Formula; Case; Functional; Remark; Result
a shorted capacitor of wurtzite Al0.67Sc0.33N (0001) between Ti-ended TiN(111) electrodes; 8 cation planes thick, ordered alloy with zigzag chains of the rarer cation, rock-salt TiN strained to fit the film, single domain, with 1/3 N added for each outermost cation at its top interface, polarized toward the top interface, planes counted from the interface that the polarization points away from; r²SCAN+rVV10; "not checked against measurements; the electrode is strained by up to 5.6%"; "mean QTAIM charge of the cations in cation plane 1 2.14 e; mean QTAIM charge of the cations in cation plane 2 2.23 e; mean QTAIM charge of the cations in cation plane 3 2.23 e; mean QTAIM charge of the cations in cation plane 4 2.23 e; mean QTAIM charge of the cations in cation plane 5 2.22 e; mean QTAIM charge of the cations in cation plane 6 2.22 e"
short-circuited Mo(001)/Hf0.5Zr0.5O2(001)/Mo(001) capacitor with the film in the ferroelectric Pca2_1 phase; 8 cation planes thick, ordered alloy, bcc Mo strained to fit the film, abrupt single-domain model, polarization counted from cubic fluorite, planes counted from the interface that the polarization points away from; r²SCAN+rVV10; "not checked against measurements; the electrode is strained by up to 5.6%"; "mean QTAIM charge of the cations in cation plane 1 2.50 e; mean QTAIM charge of the cations in cation plane 2 2.67 e; mean QTAIM charge of the cations in cation plane 3 2.67 e; mean QTAIM charge of the cations in cation plane 4 2.67 e; mean QTAIM charge of the cations in cation plane 5 2.67 e; mean QTAIM charge of the cations in cation plane 6 2.67 e"
a shorted capacitor of wurtzite AlN (0001) between VN(110) electrodes; 8 cation planes thick, rock-salt VN strained to fit the film, abrupt single-domain model, planes counted from the interface that the polarization points away from; r²SCAN+rVV10; "not checked against measurements; the electrode is strained by up to 7.3%; an electrode reconstructed"; "mean QTAIM charge of the cations in cation plane 1 2.40 e; mean QTAIM charge of the cations in cation plane 2 2.40 e; mean QTAIM charge of the cations in cation plane 3 2.40 e; mean QTAIM charge of the cations in cation plane 4 2.40 e; mean QTAIM charge of the cations in cation plane 5 2.40 e; mean QTAIM charge of the cations in cation plane 6 2.40 e"
short-circuited RuAl(110)/Hf0.5Zr0.5O2(001)/RuAl(110) capacitor with a ferroelectric Pca2_1 film; 8 cation planes thick, ordered alloy, CsCl-type RuAl strained to fit the film, abrupt single-domain model, polarization counted from cubic fluorite, polarized from bottom to top, with one O moved from the film's outermost layer into the electrode at the top interface, one per 79 Å², neutral cell, planes counted from the interface that the polarization points away from; r²SCAN+rVV10; not checked against measurements; "mean QTAIM charge of the cations in cation plane 1 2.49 e; mean QTAIM charge of the cations in cation plane 2 2.67 e; mean QTAIM charge of the cations in cation plane 3 2.67 e; mean QTAIM charge of the cations in cation plane 4 2.67 e; mean QTAIM charge of the cations in cation plane 5 2.67 e; mean QTAIM charge of the cations in cation plane 6 2.67 e"
short-circuited Pt/PbZr0.5Ti0.5O3/Pt heterostructure (tetragonal P4mm film, all layers (001)-oriented); 17 cation planes thick, ending in (Zr,Ti)O2, ordered alloy, fcc Pt strained to fit the film, abrupt single-domain model, planes counted from the interface that the polarization points away from; r²SCAN+rVV10; not checked against measurements; "mean QTAIM charge of the cations in cation plane 1 2.39 e; mean QTAIM charge of the cations in cation plane 2 1.41 e; mean QTAIM charge of the cations in cation plane 3 2.46 e; mean QTAIM charge of the cations in cation plane 4 1.40 e; mean QTAIM charge of the cations in cation plane 5 2.46 e; mean QTAIM charge of the cations in cation plane 6 1.40 e"
a shorted capacitor of tetragonal (P4mm) BaTiO3 (001) between Rh(001) electrodes; 16 cation planes thick, ending in TiO2 below and BaO above, fcc Rh strained to fit the film, abrupt single-domain model, polarized toward the top interface, reached by spontaneous reversal from the opposite polarity, planes counted from the interface that the polarization points away from; r²SCAN+rVV10; not checked against measurements; "mean QTAIM charge of the cations in cation plane 1 2.14 e; mean QTAIM charge of the cations in cation plane 2 1.57 e; mean QTAIM charge of the cations in cation plane 3 2.28 e; mean QTAIM charge of the cations in cation plane 4 1.56 e; mean QTAIM charge of the cations in cation plane 5 2.28 e; mean QTAIM charge of the cations in cation plane 6 1.56 e"
shorted metal-insulator-metal capacitor with NiAl(110) electrodes and a wurtzite GaN(0001) dielectric; 8 cation planes thick, CsCl-type NiAl strained to fit the film, abrupt single-domain model, planes counted from the interface that the polarization points away from; r²SCAN+rVV10; not checked against measurements; "mean QTAIM charge of the cations in cation plane 1 1.59 e; mean QTAIM charge of the cations in cation plane 2 1.62 e; mean QTAIM charge of the cations in cation plane 3 1.62 e; mean QTAIM charge of the cations in cation plane 4 1.62 e; mean QTAIM charge of the cations in cation plane 5 1.62 e; mean QTAIM charge of the cations in cation plane 6 1.62 e"
a shorted capacitor of tetragonal (P4mm) BaTiO3 (001) between Rh-ended RhAl(001) electrodes; 17 cation planes thick, ending in TiO2, CsCl-type RhAl strained to fit the film, abrupt single-domain model, planes counted from the interface that the polarization points away from; r²SCAN+rVV10; "not checked against measurements; the electrode is strained by up to 5.7%"; "mean QTAIM charge of the cations in cation plane 1 2.17 e; mean QTAIM charge of the cations in cation plane 2 1.57 e; mean QTAIM charge of the cations in cation plane 3 2.29 e; mean QTAIM charge of the cations in cation plane 4 1.56 e; mean QTAIM charge of the cations in cation plane 5 2.29 e; mean QTAIM charge of the cations in cation plane 6 1.56 e"
short-circuited Mo(110)/Pca2_1-ZrO2(001)/Mo(110) heterostructure; 8 cation planes thick, bcc Mo strained to fit the film, abrupt single-domain model, polarization counted from cubic fluorite, planes counted from the interface that the polarization points away from; r²SCAN+rVV10; not checked against measurements; "mean QTAIM charge of the cations in cation plane 1 2.45 e; mean QTAIM charge of the cations in cation plane 2 2.68 e; mean QTAIM charge of the cations in cation plane 3 2.68 e; mean QTAIM charge of the cations in cation plane 4 2.68 e; mean QTAIM charge of the cations in cation plane 5 2.68 e; mean QTAIM charge of the cations in cation plane 6 2.68 e"
Pca2_1 HfO2(111) ferroelectric capacitor with N-terminated VN(111) electrodes under short-circuit boundary conditions; 6 cation planes thick, rock-salt VN strained to fit the film, abrupt single-domain model, polarization counted from cubic fluorite, planes counted from the interface that the polarization points away from; r²SCAN+rVV10; "not checked against measurements; the electrode is strained by up to 7.3%; an electrode reconstructed"; "mean QTAIM charge of the cations in cation plane 1 2.63 e; mean QTAIM charge of the cations in cation plane 2 2.66 e; mean QTAIM charge of the cations in cation plane 3 2.66 e; mean QTAIM charge of the cations in cation plane 4 2.66 e; mean QTAIM charge of the cations in cation plane 5 2.66 e; mean QTAIM charge of the cations in cation plane 6 2.60 e"
short-circuited W(110)/Pca2_1-Hf0.5Zr0.5O2(001)/W(110) heterostructure; 8 cation planes thick, ordered alloy, bcc W strained to fit the film, single domain, polarization counted from cubic fluorite, with Si in place of all the outermost cations at its top interface, polarized toward the top interface, planes counted from the interface that the polarization points away from; r²SCAN+rVV10; not checked against measurements; "mean QTAIM charge of the cations in cation plane 1 2.43 e; mean QTAIM charge of the cations in cation plane 2 2.67 e; mean QTAIM charge of the cations in cation plane 3 2.67 e; mean QTAIM charge of the cations in cation plane 4 2.67 e; mean QTAIM charge of the cations in cation plane 5 2.67 e; mean QTAIM charge of the cations in cation plane 6 2.67 e"
a shorted capacitor of polar (Pca21) HfO2 (001) between W(110) electrodes; 4 cation planes thick, bcc W strained to fit the film, abrupt single-domain model, polarization counted from cubic fluorite, planes counted from the interface that the polarization points away from; r²SCAN+rVV10; not checked against measurements; "mean QTAIM charge of the cations in cation plane 1 2.45 e; mean QTAIM charge of the cations in cation plane 2 2.66 e; mean QTAIM charge of the cations in cation plane 3 2.65 e; mean QTAIM charge of the cations in cation plane 4 2.27 e"
Rh(111)/wz-Al0.67Sc0.33N(0001)/Rh(111) heterostructure under short-circuit conditions; 8 cation planes thick, ordered alloy with zigzag chains of the rarer cation, fcc Rh strained to fit the film, abrupt single-domain model, planes counted from the interface that the polarization points away from; r²SCAN+rVV10; not checked against measurements; "mean QTAIM charge of the cations in cation plane 1 2.21 e; mean QTAIM charge of the cations in cation plane 2 2.23 e; mean QTAIM charge of the cations in cation plane 3 2.23 e; mean QTAIM charge of the cations in cation plane 4 2.23 e; mean QTAIM charge of the cations in cation plane 5 2.23 e; mean QTAIM charge of the cations in cation plane 6 2.23 e"
a shorted capacitor of wurtzite AlN (0001) between SrO-ended SrNbO3(001) electrodes; 8 cation planes thick, cubic perovskite SrNbO3 strained to fit the film, abrupt single-domain model, planes counted from the interface that the polarization points away from; r²SCAN+rVV10; "not checked against measurements; the electrode is strained by up to 5.7%; an electrode reconstructed"; "mean QTAIM charge of the cations in cation plane 1 2.38 e; mean QTAIM charge of the cations in cation plane 2 2.40 e; mean QTAIM charge of the cations in cation plane 3 2.40 e; mean QTAIM charge of the cations in cation plane 4 2.40 e; mean QTAIM charge of the cations in cation plane 5 2.40 e; mean QTAIM charge of the cations in cation plane 6 2.40 e"
SrRuO3/t-PbTiO3 (P4mm)/SrRuO3 (001) junction with RuO2-terminated electrodes at zero bias (short circuit); 13 cation planes thick, ending in PbO, cubic perovskite SrRuO3 strained to fit the film, abrupt single-domain model, planes counted from the interface that the polarization points away from; r²SCAN+rVV10; not checked against measurements; "mean QTAIM charge of the cations in cation plane 1 1.45 e; mean QTAIM charge of the cations in cation plane 2 2.31 e; mean QTAIM charge of the cations in cation plane 3 1.44 e; mean QTAIM charge of the cations in cation plane 4 2.31 e; mean QTAIM charge of the cations in cation plane 5 1.44 e; mean QTAIM charge of the cations in cation plane 6 2.31 e"
a shorted capacitor of polar (Pca21) Hf0.5Zr0.5O2 (001) between IrAl(110) electrodes; 8 cation planes thick, ordered alloy, CsCl-type IrAl strained to fit the film, abrupt single-domain model, polarization counted from cubic fluorite, polarized from bottom to top, with one O moved from the film's outermost layer into the electrode at the bottom interface, one per 79 Å², neutral cell, planes counted from the interface that the polarization points away from; r²SCAN+rVV10; not checked against measurements; "mean QTAIM charge of the cations in cation plane 1 2.50 e; mean QTAIM charge of the cations in cation plane 2 2.67 e; mean QTAIM charge of the cations in cation plane 3 2.67 e; mean QTAIM charge of the cations in cation plane 4 2.67 e; mean QTAIM charge of the cations in cation plane 5 2.67 e; mean QTAIM charge of the cations in cation plane 6 2.67 e"
orthorhombic (Pca2_1) Hf0.5Zr0.5O2(001) ferroelectric capacitor with Ti-terminated TiN(111) electrodes at zero bias; 8 cation planes thick, ordered alloy, rock-salt TiN strained to fit the film, abrupt single-domain model, polarization counted from cubic fluorite, with 1/2 N added for each outermost cation at its top interface, polarized away from the top interface, planes counted from the interface that the polarization points away from; r²SCAN+rVV10; "not checked against measurements; the film became distorted at an interface"; "mean QTAIM charge of the cations in cation plane 1 2.51 e; mean QTAIM charge of the cations in cation plane 2 2.67 e; mean QTAIM charge of the cations in cation plane 3 2.67 e; mean QTAIM charge of the cations in cation plane 4 2.67 e; mean QTAIM charge of the cations in cation plane 5 2.67 e; mean QTAIM charge of the cations in cation plane 6 2.64 e"
short-circuited Ru(0001)/Pca2_1-Hf0.5Zr0.5O2(111)/Ru(0001) heterostructure; 6 cation planes thick, ordered alloy, hcp Ru strained to fit the film, abrupt single-domain model, polarization counted from cubic fluorite, with 1 O added for each outermost cation at its top interface, polarized toward the top interface, planes counted from the interface that the polarization points away from; r²SCAN+rVV10; not checked against measurements; "mean QTAIM charge of the cations in cation plane 1 2.58 e; mean QTAIM charge of the cations in cation plane 2 2.67 e; mean QTAIM charge of the cations in cation plane 3 2.67 e; mean QTAIM charge of the cations in cation plane 4 2.67 e; mean QTAIM charge of the cations in cation plane 5 2.67 e; mean QTAIM charge of the cations in cation plane 6 2.66 e"
a shorted capacitor of tetragonal (P4mm) BaTiO3 (001) between O-ended RuO2(110) electrodes; 11 cation planes thick, ending in TiO2, rutile RuO2 strained to fit the film, abrupt single-domain model, planes counted from the interface that the polarization points away from; r²SCAN+rVV10; not checked against measurements; "mean QTAIM charge of the cations in cation plane 1 2.24 e; mean QTAIM charge of the cations in cation plane 2 1.56 e; mean QTAIM charge of the cations in cation plane 3 2.27 e; mean QTAIM charge of the cations in cation plane 4 1.56 e; mean QTAIM charge of the cations in cation plane 5 2.28 e; mean QTAIM charge of the cations in cation plane 6 1.56 e"
short-circuited Cr/BaTiO3/Cr heterostructure (tetragonal P4mm film, all layers (001)-oriented); 16 cation planes thick, ending in TiO2 below and BaO above, bcc Cr strained to fit the film, single domain, polarized away from the top interface, reached by spontaneous reversal from the opposite polarity, planes counted from the interface that the polarization points away from; r²SCAN+rVV10; not checked against measurements; "mean QTAIM charge of the cations in cation plane 1 1.45 e; mean QTAIM charge of the cations in cation plane 2 2.19 e; mean QTAIM charge of the cations in cation plane 3 1.56 e; mean QTAIM charge of the cations in cation plane 4 2.24 e; mean QTAIM charge of the cations in cation plane 5 1.56 e; mean QTAIM charge of the cations in cation plane 6 2.27 e"
a shorted capacitor of monoclinic (P21/c) Hf0.5Zr0.5O2 (001) between Si-ended CoSi2(001) electrodes; 8 cation planes thick, ordered alloy, clamped to the polar phase's lattice, twofold axis a along the polar phase's long axis, fluorite-type CoSi2 strained to fit the film, abrupt single-domain model, planes counted from an interface, mean of both sides; r²SCAN+rVV10; "not checked against measurements; the electrode is strained by up to 5.1%"; "mean QTAIM charge of the cations in cation plane 1 2.47 e; mean QTAIM charge of the cations in cation plane 2 2.66 e; mean QTAIM charge of the cations in cation plane 3 2.66 e; mean QTAIM charge of the cations in cation plane 4 2.66 e"
short-circuited Pt/PbTiO3/Pt heterostructure (tetragonal P4mm film, all layers (001)-oriented); 17 cation planes thick, ending in PbO, at -2% biaxial strain, fcc Pt strained to fit the film, abrupt single-domain model, planes counted from the interface that the polarization points away from; r²SCAN+rVV10; not checked against measurements; "mean QTAIM charge of the cations in cation plane 1 1.46 e; mean QTAIM charge of the cations in cation plane 2 2.27 e; mean QTAIM charge of the cations in cation plane 3 1.43 e; mean QTAIM charge of the cations in cation plane 4 2.27 e; mean QTAIM charge of the cations in cation plane 5 1.43 e; mean QTAIM charge of the cations in cation plane 6 2.27 e"
a shorted capacitor of wurtzite GaN (0001) between B-ended TiB2(0001) electrodes; 8 cation planes thick, AlB2-type TiB2 strained to fit the film, abrupt single-domain model, planes counted from the interface that the polarization points away from; r²SCAN+rVV10; "not checked against measurements; the electrode is strained by up to 5.2%"; "mean QTAIM charge of the cations in cation plane 1 1.62 e; mean QTAIM charge of the cations in cation plane 2 1.61 e; mean QTAIM charge of the cations in cation plane 3 1.62 e; mean QTAIM charge of the cations in cation plane 4 1.62 e; mean QTAIM charge of the cations in cation plane 5 1.62 e; mean QTAIM charge of the cations in cation plane 6 1.62 e"
short-circuited Pt(110)/Pca2_1-Hf0.5Zr0.5O2(001)/Pt(110) heterostructure; 8 cation planes thick, ordered alloy, fcc Pt strained to fit the film, abrupt single-domain model, polarization counted from cubic fluorite, polarized from bottom to top, with one O moved from the film's outermost layer into the electrode at the top interface, one per 79 Å², neutral cell, planes counted from the interface that the polarization points away from; r²SCAN+rVV10; "not checked against measurements; the electrode is strained by up to 5.7%; an electrode reconstructed; the defect is spread over several sites"; "mean QTAIM charge of the cations in cation plane 1 2.61 e; mean QTAIM charge of the cations in cation plane 2 2.67 e; mean QTAIM charge of the cations in cation plane 3 2.67 e; mean QTAIM charge of the cations in cation plane 4 2.67 e; mean QTAIM charge of the cations in cation plane 5 2.67 e; mean QTAIM charge of the cations in cation plane 6 2.67 e"
wurtzite-phase Zn0.67Mg0.33O (0001) layer between two grounded Nb-terminated NbN (111) contacts; 8 cation planes thick, ordered alloy with zigzag chains of the rarer cation, rock-salt NbN strained to fit the film, single domain, planes counted from the interface that the polarization points away from; r²SCAN+rVV10; "not checked against measurements; an interface reacted"; "mean QTAIM charge of the cations in cation plane 1 0.99 e; mean QTAIM charge of the cations in cation plane 2 1.40 e; mean QTAIM charge of the cations in cation plane 3 1.41 e; mean QTAIM charge of the cations in cation plane 4 1.41 e; mean QTAIM charge of the cations in cation plane 5 1.41 e; mean QTAIM charge of the cations in cation plane 6 1.41 e"
Pca2_1 Hf0.5Zr0.5O2(001) ferroelectric capacitor with Si-terminated MoSi2(001) electrodes under short-circuit boundary conditions; 8 cation planes thick, ordered alloy, tetragonal MoSi2 strained to fit the film, abrupt single-domain model, polarization counted from cubic fluorite, planes counted from the interface that the polarization points away from; r²SCAN+rVV10; not checked against measurements; "mean QTAIM charge of the cations in cation plane 1 2.55 e; mean QTAIM charge of the cations in cation plane 2 2.67 e; mean QTAIM charge of the cations in cation plane 3 2.67 e; mean QTAIM charge of the cations in cation plane 4 2.67 e; mean QTAIM charge of the cations in cation plane 5 2.67 e; mean QTAIM charge of the cations in cation plane 6 2.67 e"
Al(001)/wz-Al0.67Sc0.33N(0001)/Al(001) heterostructure under short-circuit conditions; 8 cation planes thick, ordered alloy with zigzag chains of the rarer cation, fcc Al strained to fit the film, abrupt single-domain model, planes counted from the interface that the polarization points away from; r²SCAN+rVV10; "not checked against measurements; an electrode reconstructed"; "mean QTAIM charge of the cations in cation plane 1 2.21 e; mean QTAIM charge of the cations in cation plane 2 2.22 e; mean QTAIM charge of the cations in cation plane 3 2.22 e; mean QTAIM charge of the cations in cation plane 4 2.23 e; mean QTAIM charge of the cations in cation plane 5 2.23 e; mean QTAIM charge of the cations in cation plane 6 2.22 e"
orthorhombic (Pca2_1) Hf0.5Zr0.5O2(001) ferroelectric capacitor with V-terminated VN(111) electrodes at zero bias; 8 cation planes thick, ordered alloy, rock-salt VN strained to fit the film, abrupt single-domain model, polarization counted from cubic fluorite, planes counted from the interface that the polarization points away from; r²SCAN+rVV10; not checked against measurements; "mean QTAIM charge of the cations in cation plane 1 2.35 e; mean QTAIM charge of the cations in cation plane 2 2.67 e; mean QTAIM charge of the cations in cation plane 3 2.67 e; mean QTAIM charge of the cations in cation plane 4 2.67 e; mean QTAIM charge of the cations in cation plane 5 2.67 e; mean QTAIM charge of the cations in cation plane 6 2.67 e"
Au(111)/wz-AlN(0001)/Au(111) heterostructure under short-circuit conditions; 8 cation planes thick, fcc Au strained to fit the film, abrupt single-domain model, planes counted from the interface that the polarization points away from; r²SCAN+rVV10; "not checked against measurements; the electrode is strained by up to 6.6%"; "mean QTAIM charge of the cations in cation plane 1 2.42 e; mean QTAIM charge of the cations in cation plane 2 2.41 e; mean QTAIM charge of the cations in cation plane 3 2.41 e; mean QTAIM charge of the cations in cation plane 4 2.41 e; mean QTAIM charge of the cations in cation plane 5 2.41 e; mean QTAIM charge of the cations in cation plane 6 2.41 e"